Within r²SCAN+rVV10, Li₂CdBr₄ (Pmn2₁) is found to have a mass density of 3.77 g/cm³, a signed distance to the hull of all other phases (positive above) of 49 meV atom⁻¹ and an E_coh per atom of 2.89 eV per atom.
Within r²SCAN+rVV10, B₅H₉ (I4mm) is found to have a mass density of 0.82 g/cm³, a signed distance to the hull of all other phases (positive above) of 32 meV atom⁻¹ and an E_coh per atom of 3.80 eV per atom. In the lab, it shows a density of 0.76 g/cm³ (tetragonal, single crystal).